First-principles data

reaction of the SiO2 model cluster Si(OSiH3)2(OH)-OSiH3 with HF2⁻ and NH4⁺ in water that breaks the Si–O bond, associative reaction path, 1 M etchant as a preformed complex, 3 added explicit waters; ωB97M-V/SMD//B3LYP-D4 (remark: this method missed its lab check); electronic energy change on forming the reactant complex from the isolated reactants -42.9 kJ mol⁻¹; electronic energy of TS1 (Si–F bond formation) relative to the isolated reactants -21.4 kJ mol⁻¹; relative electronic energy of the first intermediate (adduct, separated reactants = 0) -41.9 kJ mol⁻¹; electronic energy of the hydrogen-transfer transition state (TS2) referenced to the infinitely separated reactants -25.5 kJ mol⁻¹; ΔE_elec of INT2 (adduct) vs. separated reactants -35.2 kJ mol⁻¹; electronic energy ΔE of the third TS (rupture of the Si–O bond) measured from the isolated reactants -28.9 kJ mol⁻¹
titanium disilicide (TiSi2) (space group #70), free-standing [100] nanowire (d = 0.75 nm), a < b < c setting, 15 atoms per wire unit cell, composition Ti5Si10; r²SCAN (remark: partly reconstructed from the ideal cut); density of states at the Fermi level 0.329 states/(eV atom)
NiCl2(10-14) with one added NiCl2 unit, reaction Ni(PEt3)* + 2 Cl* → NiCl2(PEt3)(g) at the added Ni atom (originally bonded to 4 Cl), 1.44 nm² cell; HSE06-D3(BJ)//r2SCAN+rVV10 (remark: not checked against measurements; a structure isn't fully relaxed; another spin state is close in energy); energy cost of releasing the etch product from the surface into the gas phase 2.42 eV
gas-phase reaction SiF3(O2CH) → SiHF3 + CO2; PBE0-D3(BJ) (remark: not checked against measurements); enthalpy change of the reaction at 298 K 62.3 kJ mol⁻¹; molar reaction entropy Δ_rS_m at 298 K and 1 bar 136 J/(mol K)
Gd/F co-substituted rutile TiO2 (1 Ti-site Gd and 1 O-site F per 8 f.u.), most stable arrangement identified, P1 cell fully relaxed at 0 GPa; r2SCAN+rVV10 (remark: not checked against measurements); average Ti bond length 1.930 Å; minimum Ti bond distance d_min 1.776 Å; CN_eff(Ti) 5.3; maximum Ti displacement from the ideal position 0.28 Å; average Gd bond length 2.232 Å; minimum Gd bond distance d_min 2.186 Å
cubic yttria, N-vacancy pair (N_O–V_O), charge -1, atom: O with 4 Y at 2.25 to 2.29 Å, 3.2 Å from the defect; PBEsol ΔSCF on r2SCAN geometries (remark: such values missed their lab check); O 1s core-level shift (CLS) referenced to the ideal bulk crystal -0.33 eV
oxygen vacancy (V_O) in the vicinity of the Al2O3/GaN(0001) interface, 4.7 Å inside the a-Al2O3 layer, measured from interface 2 with the N-face (000-1) of GaN, site bonded to 3 Al atoms; HSE (remark: one site in one model); net spin moment of the cell at charge 0 0.00 Bohr magnetons; d_min(Al–Al) across the vacancy, q = 0 3.08 Å
adlayer of TaCp on Si-terminated TaSi2(10-12), surface cell area 2.04 nm²; rev-vdW-DF2 (remark: not checked against measurements); average formation energy per adsorbate at a coverage of 0.5 nm⁻², relative to bulk Ta and gas-phase CH4 and H2 3.57 eV; average formation energy per adsorbate at a coverage of 1.0 nm⁻², relative to bulk Ta and gas-phase CH4 and H2 3.58 eV; average formation energy per adsorbate at a coverage of 1.5 nm⁻², relative to bulk Ta and gas-phase CH4 and H2 3.72 eV
the gas-phase reaction Si(NC4H8)(OMe)3 → Si(OMe)3 + NC4H8, NC4H8: pyrrolidino; CCSD(T)//PBE0-D3(BJ) (remark: not checked against measurements); bond dissociation enthalpy (BDE) at 298 K 428.0 kJ mol⁻¹
adsorbed Ta(NH2)F3 on ε-TaN(10-11) (N termination); rev-vdW-DF2; net Bader charge of the adsorbate -0.64 e; ΔΦ_ads at an area of 1.12 nm² per adsorbate -0.14 eV; wavenumber of the stiffest harmonic adsorbate mode 3446 cm⁻¹
[Pb(NO3)(OH)(H2O)2](aq), roughly square pyramidal, singlet, ligand bound by 2 O; ligand, in any protonation state: nitrate; ωB97M-V/SMD//B3LYP-D4 with no outer waters; lowest Wiberg bond order from Pb to the ligand's O 0.11; highest Wiberg bond order from Pb to the ligand's O 0.17; WBI(Pb–OH) 0.60; minimum Pb–water Wiberg bond order 0.18; greatest Pb–O_w Wiberg index among the water ligands 0.22
(111) face of bare copper, ordered monolayer of the carboxylic acid C7HF5O2 (R-COOH → RCOO* + ½ H2, R = pentafluorophenyl), 3.04 molecules/nm², 1 per cell; rev-vdW-DF2 (remark: this kind of calculation missed its lab check; such changes were mostly too negative); ΔWF upon coating 0.06 eV
gallium(III) oxide (Ga2O3) (space group #12), monoclinic β-gallia structure with a > c > b and β = 104°, tensile loading in the [101] direction, all other stresses zero; r²SCAN; separation of the gallium–oxygen neighbours most extended by the load at 0% applied tensile strain 2.016 Å; separation of the gallium–oxygen neighbours most extended by the load at 1% applied tensile strain 2.029 Å; separation of the gallium–oxygen neighbours most extended by the load at 2.5% applied tensile strain 2.047 Å; separation of the gallium–oxygen neighbours most extended by the load at 5% applied tensile strain 2.090 Å; separation of the gallium–oxygen neighbours most extended by the load at 7.5% applied tensile strain 2.150 Å; separation of the gallium–oxygen neighbours most extended by the load at 8.8% applied tensile strain 2.183 Å
gas-phase dissociation NEtMe → CH3NCHCH3 + H, parent molecule: ethylmethylaminyl radical; PBE0-D3(BJ)//ωB97X-D3(BJ) (remark: not checked against measurements); bond cleavage energy at 0 K 1.35 eV
(101) surface of α-cristobalite SiO2 with a single-silanol density of 4.9 nm⁻², C atom (in C16H41HfN4; bonded to 2 H, N and C; one of 8 alike) of reacted Hf(NEt2)4 (turned into C16H41HfN4 (with H from the slab, on O)), adsorbed at an areal density of 0.61/nm²; HSE06 ΔSCF on r2SCAN+rVV10 geometries (remark: not checked against measurements; other products may be lower); core-level C 1s binding-energy shift (relative to C bonded to 2 H, N and C in gaseous Hf(NEt2)4) -0.20 eV
hexagonal lanthana, lanthanum–oxygen divacancy (V_La–V_O), ground-state configuration in each charge state; HSE (remark: the pair may not be bound; not checked against measurements); lowest of the three principal elastic dipole components, charge -3, Fermi level pinned to the VBM (positive = lattice dilation) 10.5 eV; middle of the three eigenvalues of the elastic dipole P, charge state q = -3, Fermi level pinned at the VBM, P > 0 for expansion 16.4 eV; maximum eigenvalue of the elastic dipole tensor P_ij for q = -3 and E_F = E_VBM (positive = expansive) 18.6 eV
4H-silicon carbide (space group #186), Zn dopant on a Si site (Zn_Si), 4H polytype, charge +1, spin 3/2, on the hexagonal site of Si, about C3v symmetry, nucleus: Zn with 4 C at 2.06 to 2.08 Å, part of the defect, 2.06 Å from the atom with the most spin; HSE; zinc-67 nuclear quadrupole coupling constant (NQCC) 2.08 MHz; η_Q 0.00; local spin population from Voronoi analysis 0.228 electrons; N_s↑ − N_s↓ in the atom's PAW sphere -0.028 electrons; atomic p spin population ρ_p (PAW sphere) 0.178 electrons; integrated d spin density inside the atomic PAW sphere 0.075 electrons
MoCl4 + CH3OH → Mo(CH3O)Cl3 + HCl (gas-phase protonolysis); transition-state theory with Eckart tunneling on PW6B95-D3(BJ)//ωB97X-D3(BJ) (remark: the same calculation in ωB97M-V missed its lab check on rates); log₁₀ of the rate coefficient in cm³ molecule⁻¹ s⁻¹ at 100 °C in the high-pressure limit -14.7; log₁₀ of the rate coefficient in cm³ molecule⁻¹ s⁻¹ at 200 °C in the high-pressure limit -14.4; log₁₀ of the rate coefficient in cm³ molecule⁻¹ s⁻¹ at 300 °C in the high-pressure limit -14.2; log₁₀ of the rate coefficient in cm³ molecule⁻¹ s⁻¹ at 400 °C in the high-pressure limit -14.0
free pair of neutral palladium and hafnium atoms, energy: CM frame, scattering: classical, potential: repulsive part, state: lowest found; scalar-relativistic ωB97M-V (remark: not checked against measurements); momentum-transport cross section for collisions at 100 eV 4.84 Å²; momentum-transport cross section for collisions at 300 eV 3.24 Å²; momentum-transport cross section for collisions at 1000 eV 1.93 Å²; momentum-transport cross section for collisions at 3000 eV 1.10 Å²
hydroxylated wurtzite ZnO(0001), with 5.6 bridging OH per nm², band of the O-H stretch of OH bonded to three Zn (3 modes per cell) at the reacting site before the step O-H* + MoO2Cl2 → O-MoO2Cl* + HCl, 1.1 nm² cell; r2SCAN+rVV10 (remark: not checked against measurements; the slab has an unscreened polarization field); IR intensity per cell from the dynamic dipole normal to the surface 5.3 km/mol
clean (110) surface of molybdenum, Al atom (bonded to 4 Mo of the surface) of the adsorbed product of the step AlMe* → Al* + Me* (earlier: AlMe3 monomer dissociates at its bond to Me, then the fragment gives Me to the face), adsorbed at an areal density of 0.89/nm²; RPBE ΔSCF on r2SCAN+rVV10 geometries (remark: not checked against measurements; the product may have lower forms); core-level Al 2p3/2 binding-energy shift (relative to Al bonded to 3 C in gaseous AlMe3, after adding the adsorbate-free surface's work function) -3.00 eV
non-crystalline HfO2 layer over a non-crystalline InGa3Zn2O8 underlayer, mean line of the regular O atoms inside the amorphous InGa3Zn2O8 in a stack; HSE06 ΔSCF (remark: one small model of the interface); energy of the O 1s core level below the valence band maximum (VBM) of amorphous InGa3Zn2O8, calibrated to a single measured line 528.02 eV
the gas-phase dissociative ionization e⁻ + RuO(OH)2 → Ru(OH)2 + O⁺ + 2 e⁻; ωB97M-V//ωB97X-D3(BJ) (remark: not checked against measurements; a ground state's spin is unsure); 0 K thermochemical limit for the reaction 18.26 eV
free-standing (001) slab of polar orthorhombic (Pca21) Hf0.5Zr0.5O2 with 4 cation layers, polarization along c, alternating Hf and Zr planes, 1×2 supercell, 1 O²⁻ moved from the negative to the positive surface per 53 Å² cell; HSE06 on r2SCAN+rVV10 geometries (remark: not checked against measurements); energy of the parent bulk crystal relative to the bulk monoclinic (P21/c) phase 67.1 meV per cation